Computed values

We ran PBE0-D3(BJ) on the gas-phase reaction GaH2(NEt2) → GaH(NEt2) + H (remark: not checked against measurements) and found that its BDE_298 is 327.8 kJ mol⁻¹ and its reaction entropy change at 298 K, 1 bar is 122 J/(mol K).

We ran rev-vdW-DF2 on the reaction Cu(hfac)2* + O* → Cu(CF3C(O)CC(CF3)O)(hfac)* + OH* on Cu(111) (hfac: hexafluoroacetylacetonate) (remark: this method puts whole depositions too far uphill) and found that its energy change of the surface reaction, each species adsorbed on its own is -0.21 eV.

When aqueous-phase Si–N bond cleavage by H2O, aided by ethylenediamine, in the SiN_x model cluster Si(NH2)3-N(SiH3)2 (3 extra explicit H2O, [etchant] = 1 M, associative pathway) is calculated with LC-ωPBE-D3(BJ)/SMD//B3LYP-D4 (remark: this method missed its lab check), the ΔG_PC relative to isolated reactants (T = 25 °C) is -5.6 kJ mol⁻¹.

We ran LAK on r2SCAN geometries on an O atom (bonded to 2 Ga and 1 Zn; 3.92 Å from the defect) at an O vacancy (charge 0; the missing O was bonded to 1 Ga and 3 Zn; nearest metals Zn at 1.7 Å, Zn at 1.8 Å, Ga at 1.8 Å, Zn at 2.6 Å and In at 3.4 Å) in a-InGaZnO4 (remark: such values missed their lab check; a learned potential made the glass) and found that its ¹⁷O quadrupole coupling C_Q (eQV_zz/h) is 3.29 MHz.

We ran LAK on r2SCAN geometries on an O atom (neighbours Ga at 1.82 Å (which has 4 O), Ga at 1.88 Å (4 O), Ga at 1.98 Å (5 O); 2.35 Å from the defect) at interstitial H (charge 0; as unbonded H; nearest metals Ga at 2.4 Å, Ga at 2.7 Å, Ga at 2.8 Å, Ga at 2.9 Å and Ga at 3.0 Å) in a-Ga2O3 (remark: a learned potential made the glass; this form is never the stable one in HSE06) and found that its s-channel spin population in the atom's projector augmented-wave sphere is 0.005 electrons and its spin-up minus spin-down p occupancy of the atom's PAW sphere is 0.050 electrons.

We ran harmonic transition-state theory on RPBE//rev-vdW-DF2 on CH3C(CH2)(CH3)NH2* dissociation to CH3C(CH)(CH3)NH2* + H* at the (110) surface of molybdenum and found that its log10 of the forward rate constant in s⁻¹ at 200 °C is 8.2, its log10 of the forward rate constant in s⁻¹ at 300 °C is 9.0, its log10 of the forward rate constant in s⁻¹ at 400 °C is 9.7 and its 300 °C reverse rate constant per site at unit coverages, log10(k/s⁻¹) is 3.7.

When the reaction of Hf(NH2)3(NHHf(NH2)3) with HF in water to yield HfF(NH2)3 and Hf(NH2)4 (pure water as a continuum only, non-dissociated solutes at 1 mol/L) is calculated with LC-ωPBE-D3(BJ)/SMD//B3LYP-D4 (remark: checked against only a few measurements; the continuum hydrates HF too weakly), the change in Gibbs energy on reaction at 25 °C is -120.9 kJ mol⁻¹.

When Pd randomly substituted for Si in palladium silicide PdSi (Pnma, no. 62) (concentration 12% on the silicon sublattice, 6.2 per 100 sites overall, frozen ions, orientationally averaged) is calculated with r2SCAN + Kubo-Greenwood on PBEsol geometries (remark: not checked against measurements; a cell changed shape, which a film might not allow), the residual resistivity ρ_0 is 97.9 micro-ohm cm and the residual electrical resistivity normalized by defect concentration is 16 μΩ cm per % of sites.

When Heusler Rh2CuSn (Fm-3m, no. 225) (monocrystalline with (110) top facet, current flow along [1-10], zero surface specularity) is calculated with r2SCAN + a Boltzmann size-effect model (remark: not checked against measurements; its bulk resistivity comes from a calculation that missed its lab check), the ρ_film (5 nm, 295 K) is 11.1 micro-ohm cm, the ρ_film (10 nm, 295 K) is 8.11 micro-ohm cm and the ρ_film (20 nm, 295 K) is 6.40 micro-ohm cm.

We ran HSE06 on r2SCAN geometries on an In atom (neighbours O at 2.06, 2.09, 2.22, 2.23 and 2.35 Å; nearest metal Zn at 3.26 Å; 2.27 Å from the defect) at an O vacancy (charge +1; the missing O was bonded to 4 In; nearest metals In at 1.7 Å, In at 2.2 Å, In at 2.3 Å, In at 2.4 Å and Zn at 3.7 Å) in amorphous InGaZnO_x (In/Ga/Zn molar ratio 5/1/6) (remark: not checked against measurements; a learned potential made the glass; it may ionize in a larger cell; this method's Ga and In couplings were 30 to 70% too small in two measured radicals; the isotropic part lacks core polarization; this form is never the stable one in HSE06) and found that its A_iso(¹¹⁵In) is 251 MHz, its principal hyperfine parameter A_ii of ¹¹⁵In (smallest in magnitude) is 250 MHz, its principal ¹¹⁵In hyperfine coupling constant of intermediate magnitude is 251 MHz and its principal ¹¹⁵In hyperfine coupling constant of greatest magnitude is 251 MHz.

We ran rev-vdW-DF2 on the transition state for diffusion of O into the ferromagnetic Ni(111) surface (2.1 oxygen atoms nm⁻², on the path linking the energetically preferred shallow (≤ 2.15 Å) and deeper (2.15–4.3 Å) subsurface positions) and found that its maximum host-atom displacement is 0.29 angstrom and its strain energy in the host matrix is 1.53 eV.

We ran LAK on r2SCAN geometries on an H atom (of a hydroxyl; nearest O at 0.998 and 1.73 Å; its O has Ga at 2.15 Å (which has 6 O), In at 2.26 Å (5 O), In at 2.40 Å (5 O)) at interstitial H (charge -1; as a hydroxyl; nearest metals Ga at 2.4 Å, Zn at 2.6 Å, In at 2.7 Å, Ga at 2.8 Å and In at 2.9 Å) in amorphous InGaZnO_x (In/Ga/Zn molar ratio 3/2/1) (remark: such values missed their lab check, which had only other elements; a learned potential made the glass; it may ionize in a larger cell; metals trap two of the electrons, and in HSE06 such forms are almost never as stable as charge +1) and found that its electric quadrupole coupling constant C_Q of the ²H nucleus is 0.197 MHz and its EFG asymmetry parameter η is 0.01.